First-principles data

DFT-HSE06 gives ScInTe3 [P3m1, no. 156] a theoretical E_g of 0.84 eV. DFT-PBEsol predicts that BaPbHf2O6 [P4/mmm] (+0.8% biaxial strain in the (001) plane) has a mean atomic volume of 14.3 Å^3/atom. DFT-PBE gives SnHfO2S [P4/mmm, no. 123] a mean atomic volume of 17.6 Å^3/atom. PET-OMat-S (machine-learned potential) predicts that Ba2FeTaO6 [P4/mmm] has an incompressibility of 142 GPa.